First-principles data

## Al8 In2 P5 Sb5 in #8
PBE results
hole mass (harmonic mean over directions): 0.324 m_e

## InAl3P2As2 in Pm
LDA results
hole mass (harmonic mean over directions): 0.195 m_e

## CaCdF4 in R-3m, +1.5% biaxial strain in the (10-10) plane
PBE results
remark: doubtful
hole mass (harmonic mean over directions): 4.029 m_e

## Ge2 Sb1 Sc1 Te5 in #156
LDA results
hole mass (harmonic mean over directions): 0.107 m_e

## Ge1 O8 Si3 in #12
PBE+D3(BJ) results
hole mass (harmonic mean over directions): 1.284 m_e

## PbSnS2, sheet, +1.5% biaxial strain in its plane
RPBE results
hole mass (harmonic mean over directions): 0.475 m_e

## C2 K2 Pt1 in #164
GLLB-SC results
remark: doubtful
hole mass (harmonic mean over directions): 0.588 m_e

## MgPbCl2Br2 in Cm
LDA results
hole mass (harmonic mean over directions): 0.953 m_e

## Ag2 Br6 Sn1 in #225
PBEsol results
hole mass (harmonic mean over directions): 0.974 m_e

## Li2PdBr4 (lithium tetrabromopalladate(II)) in #123
r2SCAN results
hole mass (harmonic mean over directions): 1.446 m_e

## Hf1 O6 Pb2 Ti1 in #123
r2SCAN results
hole mass (harmonic mean over directions): 0.461 m_e

## ZnSnO3 (zinc metastannate) in #155, at 5 GPa
PBEsol results
hole mass (harmonic mean over directions): 1.562 m_e

## Ge1 S3 Se1 Sn1 in #1, +1.5% biaxial strain in the (001) plane
optB86b-vdW results
remark: doubtful
hole mass (harmonic mean over directions): 0.616 m_e

## Ba1 Ca1 O6 Zr2 in #123, on the lattice of SrCaZr2O6
PBEsol results
remark: doubtful
hole mass (harmonic mean over directions): 1.186 m_e

## SiBr4 in P21/c, -1.5% uniaxial strain along [001]
r²SCAN+rVV10 results
remark: doubtful
hole mass (harmonic mean over directions): 2.782 m_e

## Cl1 Cs1 I2 Sn1 in #47, -1% uniaxial strain along [010]
revPBE results
hole mass (harmonic mean over directions): 0.440 m_e
energy relative to the unstrained cell: 0.616 meV/atom
uniaxial stress, positive in tension: -0.404 GPa